Computed values

compound	symmetry	theory	result
Br1 Cu1 I1 O2 Pb2	Cm	r2SCAN+rVV10	nearest-neighbour bond length d(Cu–O) 1.89 Å; nearest-neighbour bond length d(Pb–O) 2.33 Å; nearest-neighbour bond length d(Cu–Br) 2.78 Å; nearest-neighbour bond length d(Cu–I) 2.97 Å
MnFe6Ge	P-6m2	r2SCAN meta-GGA	mean Bader charge on manganese atoms 0.45 e; mean Bader charge on iron atoms 0.00 e; mean Bader charge on germanium atoms -0.43 e